{"compound": "Au3CaGa", "space_group": "No. 205", "system": "Al as a dilute alloying solute", "method": "r²SCAN", "remark": "it replaces Ga; with a chemical potential of -0.59 eV for the replaced atom", "ΔH_sol (elemental solute reference) [eV]": -0.85}
{"compound": "CoNi3Si4", "space_group": "No. 11", "system": "Sb as a dilute alloying solute", "method": "r²SCAN", "remark": "it replaces Si; with a chemical potential of -0.31 eV for the replaced atom", "ΔH_sol (elemental solute reference) [eV]": 1.22}
{"compound": "N2SiTi3", "space_group": "No. 194", "system": "Ga as a dilute alloying solute", "method": "r²SCAN", "remark": "it replaces Si; with a chemical potential of -0.39 eV for the replaced atom", "ΔH_sol (elemental solute reference) [eV]": -0.54}
{"compound": "rock-salt zirconium nitride", "system": "Zn as a dilute alloying solute", "method": "r²SCAN", "remark": "it replaces Zr; with a chemical potential of -2.72 eV for the replaced atom", "ΔH_sol (elemental solute reference) [eV]": 1.01}